At the r2SCAN+rVV10 level, trigonal GST-427 shows a volume per atom of 29 Å³/atom.
As measured, U3O8 (Amm2) has a formation enthalpy of -3575.9 kJ/mol, or -3.3692 eV/atom (298 K). At the HSE06 level, triuranium octoxide (No. 189) (remark: doubtful: it includes the strain energy of another functional's geometry) shows a ΔE_f of -3.4 eV/atom.
At the MVS level, Ge₆NbTe₈ (No. 148) shows a near-Fermi-level density of states (DOS, window half-width ≈ 0.4 eV) of 0.471 states/eV per atom.
According to PBEsol, CdPbSSe (No. 160) has a ΔE_f of -0.5 eV/atom.
At the PBEsol+DMFT level, MgRh4Al3 (Cmmm) (+0.5% biaxial strain in the (001) plane) shows a calculated energy gap of 0.0 eV.
At the PBEsol level, ordered BaMgAl₀.₂₅Ga₀.₇₅ (No. 107) (+0.75% uniaxial strain along [110]) shows a volume per atom of 30 Å³/atom.
According to HSEsol, PbZn3Te4 (R3m) has a calculated minimum direct band gap of 1.795 eV.
At the HSE06+D3 level, HfZr₂S₅Te (No. 1) (-2% biaxial strain in the (001) plane) shows a maximum distance from Hf to its first-shell neighbors of 2.524 Å and a strain perpendicular to the (001) plane of 0.737 %.